DFT results

With r2SCAN, we obtain for a two-dimensional structure of WMoTe₂S₂ a CBM depth below vacuum of 3.73 eV.